First-principles data

AlCl3 on alpha-cristobalite SiO2(101) bearing 4.9 surface Si-H bonds per nm², molecularly adsorbed at 0.61 per nm² by rev-vdW-DF2//r²SCAN+rVV10 (remark: not checked against measurements; counts from the monomer, though the vapour can be largely dimers) → adsorption energy, negative when adsorption is favourable -0.82 eV